Computed values

Ta2V3Ge [R-3m] was studied in r2SCAN, where its N(E) within ~0.2 eV of E_F equals 0.923 states/eV per atom, its ħω_p (directional average) equals 3.158 eV, its Drude plasma frequency for light polarized in the basal plane equals 3.102 eV, its bare c-axis plasma frequency ω_p,c equals 3.267 eV, its directionally averaged resistivity–mean free path product equals 13.94 10⁻¹⁶ Ω m² and its ρλ figure of merit for basal-plane transport equals 14.11 10⁻¹⁶ Ω m².

IrCd2 [Fm-3m] was studied in HSE06, where its N(E) within ~0.2 eV of E_F equals 0.307 states/eV per atom and its ⟨v_F⟩ equals 7.954 10⁵ m/s.

YPdSi2 [R-3m] was studied in MACE-MPA-0 (machine-learned potential) (remark: without LO-TO splitting), where its ω_max(Γ) equals 312 1/cm.

Within r²SCAN+rVV10, Nb3Au2 [I4/mmm] (+2.4% (001) biaxial strain) is found to have a N(E) within ~0.2 eV of E_F of 0.631 states/eV per atom.

Mg2Cd3Te5 [I-4m2] (+0.8% uniaxial strain along [100]) was studied in PBEsol, where its strain energy E_s equals 0.251 meV atom⁻¹ and its axial stress under uniaxial loading (tensile positive) equals 0.296 GPa.

Within TPSS, nickel trifluoride (NiF3) [R-3c] (at the lattice parameters of PdF3) is found to have a net spin moment of 0.25 μB per atom.

Within vdW-DF3-opt2, AlIn5P6 [P-31m] is found to have a formation enthalpy of 0.01 eV per atom.

Within HSE06, LiHfRhSn [F-43m] is found to have a computed minimum direct band gap of 2.360 eV and a harmonic mean of the directional hole effective masses of 0.517 m0.